DFT results

Mo (Im-3m), in tension along [221], other stresses relaxed; r2SCAN; elastic strain energy per atom under a tensile strain of 15%: 217.9 meV/atom; elastic strain energy per atom under a tensile strain of 17.5%: 280.1 meV/atom; elastic strain energy per atom under a tensile strain of 20%: 347.4 meV/atom
InSb (F-43m), in tension along [100], other stresses relaxed; r2SCAN; elastic strain energy per atom under a tensile strain of 30%: 376.4 meV/atom; elastic strain energy per atom under a tensile strain of 32.5%: 424.9 meV/atom
Si (Fd-3m), ordered alloy with Se on 1 of 16 Si sites, neutral Si15Se cell of symmetry F-43m, in tension along [111], other stresses relaxed; r2SCAN (remark: the structure may change to another form before the highest stress); elastic strain energy per atom under a tensile strain of 4.4%: 9.3 meV/atom; elastic strain energy per atom under a tensile strain of 4.7%: 11.3 meV/atom; elastic strain energy per atom under a tensile strain of 5%: 13.6 meV/atom; elastic strain energy per atom under a tensile strain of 7.5%: 37.0 meV/atom; elastic strain energy per atom under a tensile strain of 10%: 69.8 meV/atom; elastic strain energy per atom under a tensile strain of 12.5%: 110.3 meV/atom
Ge (#227), stretched along [110], otherwise unconstrained; r2SCAN; elastic strain energy per atom under a tensile strain of 1%: 1.0 meV/atom; elastic strain energy per atom under a tensile strain of 2.5%: 5.9 meV/atom; elastic strain energy per atom under a tensile strain of 5%: 21.9 meV/atom; elastic strain energy per atom under a tensile strain of 7.5%: 46.4 meV/atom; elastic strain energy per atom under a tensile strain of 10%: 77.6 meV/atom; elastic strain energy per atom under a tensile strain of 12.5%: 113.5 meV/atom
TaN (#187), WC-type, (11-22)[-1-123] shear, other stress components relaxed; r2SCAN; stored elastic energy under 21% shear deformation: 476.0 meV/atom; stored elastic energy under 24.5% shear deformation: 644.7 meV/atom; stored elastic energy under 28% shear deformation: 832.1 meV/atom; stored elastic energy under 29.8% shear deformation: 927.9 meV/atom; stored elastic energy under 31.5% shear deformation: 1029.2 meV/atom
TiN (#225), (100) biaxial tension, equal in-plane strains, zero out-of-plane normal stress; r2SCAN (remark: past the first instability in r2SCAN); E_strain at 18% biaxial strain: 688.4 meV/atom; E_strain at 20% biaxial strain: 793.9 meV/atom
Si3N4 (#176), β-Si3N4 structure, (01-10)[2-1-10] shear, other stress components relaxed; r2SCAN (remark: past the peak, where the crystal may have given way); stored elastic energy under 20.6% shear deformation: 165.7 meV/atom
Ga2O3 (#12), isostructural with β-Ga2O3, a > c > b, 104° between a and c, shear plane (001), shear direction [010], remaining stresses relaxed; r2SCAN; stored elastic energy under 1.4% shear deformation: 0.3 meV/atom; stored elastic energy under 3.5% shear deformation: 2.0 meV/atom; stored elastic energy under 7% shear deformation: 7.9 meV/atom; stored elastic energy under 8.8% shear deformation: 12.0 meV/atom; stored elastic energy under 9.4% shear deformation: 13.8 meV/atom; stored elastic energy under 10.5% shear deformation: 16.4 meV/atom
InP (#216), [111] compression with full transverse and shear relaxation; r2SCAN; E_strain at 0.8% compressive strain: 0.6 meV/atom; E_strain at 2% compressive strain: 3.6 meV/atom; E_strain at 4% compressive strain: 14.5 meV/atom; E_strain at 6% compressive strain: 32.8 meV/atom; E_strain at 8% compressive strain: 58.4 meV/atom; E_strain at 10% compressive strain: 91.1 meV/atom
GaN (#186), ordered substitutional alloy with Sc occupying 1/2 of the Ga sites, wurtzite-derived GaScN2 cell in P3m1, no net charge, (0001) planes fully occupied by scandium, shear loading along [-12-10] on (10-10), relaxed so that only the applied shear stress remains; r2SCAN; stored elastic energy under 21% shear deformation: 96.0 meV/atom; stored elastic energy under 24.5% shear deformation: 117.2 meV/atom
SiO2 (#152), α-quartz phase, under uniaxial compressive stress along [0001]; r2SCAN; E_strain at 0.8% compressive strain: 0.3 meV/atom; E_strain at 2% compressive strain: 1.7 meV/atom; E_strain at 4% compressive strain: 6.9 meV/atom; E_strain at 6% compressive strain: 15.8 meV/atom; E_strain at 8% compressive strain: 28.6 meV/atom; E_strain at 10% compressive strain: 45.3 meV/atom
CdTe (#216), stretched along [100], otherwise unconstrained; r2SCAN; elastic strain energy per atom under a tensile strain of 15%: 68.6 meV/atom; elastic strain energy per atom under a tensile strain of 17.5%: 94.9 meV/atom; elastic strain energy per atom under a tensile strain of 20%: 125.6 meV/atom; elastic strain energy per atom under a tensile strain of 22.5%: 160.7 meV/atom; elastic strain energy per atom under a tensile strain of 25%: 200.0 meV/atom; elastic strain energy per atom under a tensile strain of 27.5%: 243.4 meV/atom
C (#227), (111)[1-10] shear loading, all other σij = 0; r2SCAN; stored elastic energy under 1.4% shear deformation: 1.8 meV/atom; stored elastic energy under 3.5% shear deformation: 11.3 meV/atom; stored elastic energy under 7% shear deformation: 44.9 meV/atom; stored elastic energy under 10.5% shear deformation: 100.1 meV/atom; stored elastic energy under 14% shear deformation: 175.7 meV/atom; stored elastic energy under 17.5% shear deformation: 269.9 meV/atom
AlN (#186), wurtzite-type, compressed along [10-10] with transverse and shear stresses relaxed to zero; r2SCAN; E_strain at 12% compressive strain: 157.1 meV/atom; E_strain at 14% compressive strain: 205.9 meV/atom; E_strain at 15% compressive strain: 230.5 meV/atom; E_strain at 16% compressive strain: 254.2 meV/atom
W (#229), uniaxial deformation normal to the (100) planes, Poisson effect suppressed; r2SCAN (remark: past the first instability in r2SCAN); elastic strain energy per atom under a tensile strain of 36%: 1579.6 meV/atom
RuAl (Pm-3m), in shear on (112) along [-1-11], other stresses relaxed; r2SCAN; stored elastic energy under 21% shear deformation: 164.9 meV/atom